When a (1 0 2)-oriented surface of ordered CdTe0.5S0.5 [I-42d, no. 122] (top layer Cd, then Cd2Te2S2) is calculated with r2SCAN+rVV10, the E_surf is 0.45 J m⁻².
When a (0 0 1)-oriented surface of Ba2LaGeSe5 [Cmc21, no. 36] (top layer Se, then Ba) is calculated with r2SCAN+rVV10, the vacuum work function is 4.44 eV.
When cobalt replacing magnesium (CoMg) in ordered Mg0.5Cd0.5Se [R3m, no. 160] is calculated with r2SCAN+rVV10 with HSE06 band edges, the number of unpaired spins in charge state +1 is 4 and the number of unpaired spins in charge state 0 is 3.
We ran r2SCAN meta-GGA on a (0001)-oriented surface of V4GaC3 [P63/mmc, no. 194] (top layer V, then C and, on the other side, top layer Ga, then V) and found that its mean surface excess energy per unit area is 2.47 J m⁻² and its tensile surface stress averaged over both faces and all in-plane directions is 1.6 N/m.
We ran HSE06 hybrid DFT on zirconium replacing lanthanum (ZrLa) in La4Bi2S9 [Pnma, no. 62] (direct coordinates 0.05 0.25 0.24, Wyckoff symbol 4c) and found that its (-1/+1) defect level above the top of the valence band is 1.48 eV and its (-1/+1) defect level below the bottom of the conduction band is 0.22 eV.
When a (1 0 0)-oriented surface of Rb2LiVCl6 [C2/m, no. 12] (top layer Rb, then Cl) is calculated with r2SCAN+U, the mean in-plane tensile surface stress is 0.1 N/m.
When the (101) surface of Pt4Zn3Al [I4/mmm] (ending in half a plane of Pt over Zn and Pt and, on the other side, ending in half a plane of Pt over Zn, Pt and Al) is calculated with r2SCAN meta-GGA, the mean surface excess energy per unit area is 1.84 J m⁻² and the tensile surface stress averaged over both faces and all in-plane directions is 2.7 N/m.
When zirconium replacing erbium (ZrEr) in ErBi2O4Cl [P4/mmm, no. 123] (in the growth environment that most promotes this defect) is calculated with r2SCAN with HSE06 band edges, the ΔE_f(q = +1) with the Fermi energy at the VBM is -2.08 eV and the ΔE_f(q = 0) with the Fermi energy at the VBM is 0.36 eV.
We ran HSE06 hybrid DFT on strontium on the potassium site (SrK) in KSrCoH6 [F-43m, no. 216] (remark: further charges may be stable) and found that its (0/+1) defect level above the top of the valence band is 4.05 eV and its (0/+1) defect level below the bottom of the conduction band is 0.33 eV.
When a (1 0 2)-oriented surface of MnFe(BO3)2 [P-1, no. 2] (top layer O, then O and MnFeB2O2) is calculated with r2SCAN+U, the E_surf is 0.78 J m⁻².
We ran DD-RSH-CAM on silicon replacing aluminum (SiAl) in grossite CA2 (Wyckoff site 8f, x = 0.16, y = 0.09, z = 0.8) and found that its (-1/+1) defect level above the top of the valence band is 7.61 eV and its (-1/+1) defect level below the bottom of the conduction band is 0.68 eV.
We ran r2SCAN with HSE06 band edges on Ba on Cs's site in Cs2ZrF6 [P-3m1] (remark: further charges may be stable) and found that its emission linewidth at 300 K for hole capture by the 0 charge state is 0.76 eV.
When a (0 0 1)-oriented surface of BaNi2P2 [I4/mmm, no. 139] (top layer half a plane of Ba, then P) is calculated with r2SCAN meta-GGA, the vacuum work function is 1.55 eV.
We ran r2SCAN+rVV10 with HSE06 band edges on gallium on the silver site (GaAg) in Ag2Ga2Te3Se [C2, no. 5] (in the growth environment that most promotes this defect) (remark: further charges may be stable) and found that its ΔE_f(q = +2) with the Fermi energy at the VBM is 0.17 eV, its ΔE_f(q = +1) with the Fermi energy at the VBM is 0.87 eV and its ΔE_f(q = 0) with the Fermi energy at the VBM is 1.61 eV.
We ran CCSD(T) embedded in RPA+ on O migration by the interstitial mechanism in SiC (4H, charge -2) (remark: HSE06's own value at that k-point differs by 0.71 eV from that with the cell's usual sampling, so the defect's levels disperse or its state differs; The region's orbitals weren't clearly set apart from the rest in both structures, so the two regions may not be alike; this method missed its lab check) and found that its energy barrier for diffusion within the (0 0 1) plane is 3.04 eV.
When a (0 0 1)-oriented surface of wolframite-type indium vanadate [P2/c, no. 13] (top layer O, then O and InV) is calculated with r2SCAN meta-GGA, the mean in-plane tensile surface stress is 1.7 N/m.
We ran r2SCAN meta-GGA on the (111) surface of TaNi4Pd [F-43m] (ending in 3 Ni over Ta) and found that its vacuum work function is 4.92 eV.
When a (1 0 2)-oriented surface of SrCuTeF [P4/nmm, no. 129] (top layer CuF, then Te, from the bulk band edges) is calculated with r2SCAN meta-GGA, the CBM depth below vacuum is 1.96 eV.
We ran r2SCAN meta-GGA on the hydrogen-hydrogen pair (H_i–H_i) in m-hafnium dioxide and found that its metastable (+1/+2) defect level above the top of the valence band is 4.24 eV, its metastable (0/+1) defect level above the top of the valence band is 1.01 eV, its metastable (-1/0) defect level above the top of the valence band is 4.67 eV and its metastable (-2/-1) defect level above the top of the valence band is 3.01 eV.
When a neutral O vacancy in Ge(SO4)2 [C2/c] (site 8f at 0.15 0.42 0.58, O-rich) is calculated with r2SCAN+rVV10, the energy of formation with atoms fixed at their unrelaxed positions is 2.04 eV and the change in net magnetic moment is 0.0 μ_B.
We ran r2SCAN with HSE06 band edges on Ca vacancy in CaIn2S4 [Cccm] (in the growth that favours it most) and found that its ΔE_f(q = 0) with the Fermi energy at the VBM is 2.00 eV and its ΔE_f(q = -2) with the Fermi energy at the VBM is 4.14 eV.
When gamma-Bi2MoO6 is calculated with r2SCAN meta-GGA, the ΔE_f is -1.75 eV/atom.
We ran r2SCAN meta-GGA on a (1 1 0)-oriented surface of antiperovskite Mn3RhN [Pm-3m, no. 221] (top layer half a plane of Mn, then MnRhN) and found that its Δz of surface Mn (positive away from the slab center) is -0.25 Å.
When a selenium monovacancy (VSe) in zinc-blende beryllium selenide (in the growth environment that most promotes this defect) is calculated with r2SCAN with HSE06 band edges, the ΔE_f(q = +2) with the Fermi energy at the VBM is -0.26 eV, the ΔE_f(q = +1) with the Fermi energy at the VBM is 1.44 eV, the ΔE_f(q = 0) with the Fermi energy at the VBM is 3.31 eV, the ΔE_f(q = -1) with the Fermi energy at the VBM is 6.90 eV, the ΔE_f(q = -2) with the Fermi energy at the VBM is 10.31 eV and the ΔE_f(q = -3) with the Fermi energy at the VBM is 14.05 eV.